Calculated properties

The (010) surface of Y2PdGe (space group Amm2) (11.6 Å film) was studied in r2SCAN+SOC, where its work function equals 3.3 eV. Within mBEEF, BaSr₂Zr₂PbO₉ (space group P3m1) is found to have a formation energy of -3.0 eV/atom. Within vdW-DF-C09, Nb₃SeS (space group Cmcm) (remark: doubtful: it includes the strain energy of another functional's geometry) is found to have an energy of mixing from Nb3Se2 and Nb3S2 in the I4/mmm structure of 6.381 meV/atom. P substituting for S (site 3 of 4) in TaNb₂ReS₈ (space group Imm2) (1/16 substitution) was studied in HSE06+D3(BJ) (remark: doubtful: this method may have relaxed the cell to another structure than the given one), where its density of states within about 0.4 eV of the Fermi level equals 0.269 states/eV per atom. Cd substituting for Tl (next to 2 At and 4 Br) in Tl₄Br₃At (space group Cmmm) (1/16 substitution) was studied in HSE06, where its calculated widest gap near the Fermi level equals 1.349 eV, its calculated gap between filled and empty levels equals 0.733 eV, its net spin moment of the cell equals 1 μB and its largest spin moment on one atom equals 0.451 μB. Within MACE-MPA-0 (machine-learned potential), HfZrAsP (space group P3̄m1) is found to have an elastic constant C44 of 118.7 GPa, a Poisson's ratio (Hill average) of 0.232, a longitudinal speed of sound in a polycrystal of 5.523 km/s, a transverse speed of sound in a polycrystal of 3.264 km/s and an elastic Debye temperature of 402.2 K. Within HSE06, a neutral Hf vacancy in HfCrAlC (space group P6̄m2) (relative to the pure elements, supercell of 32 atoms) (remark: doubtful: it includes the strain energy of another functional's geometry) is found to have a formation energy of 4.9 eV. Within HSEsol, Al substituting for Si in V₃C₂Si (space group P6₃/mmc) (1/8 substitution) is found to have a density of states within about 0.4 eV of the Fermi level of 0.466 states/eV per atom. Within r2SCAN, the (100) surface of Ti4NbGa3 (space group I4/mmm) (10.9 Å film) is found to have a density of states within about 0.2 eV of the Fermi level of 0.779 states/eV per atom. The (100) facet of Zr₂Rh₂In (space group P4/mbm) (film thickness 11.2 Å) was studied in optB88-vdW, where its work function equals 3.4 eV. Within HSE06, neutral antisite Nb on the Ta sublattice in TaNb₃W₂C₃ (space group P3m1) (relative to the pure elements, supercell of 36 atoms) (remark: doubtful: it includes the strain energy of another functional's geometry) is found to have a formation energy of 0.2 eV. Within HSE06, the (010) surface of Sr2CoReO6 (space group P21/c) (5.5 Å film) (remark: not the ground state; doubtful) is found to have an electron affinity of 2.9 eV.